1. Mn3(AsO4)2 (space group P4332), (110) surface: r2SCAN meta-GGA (remark: may be polar) surface energy 0.61 J/m2
2. Hf2NbMo2C4H(1 0 3) surface (space group C2/m): DFT (PBEsol) surface energy 1.84 J/m2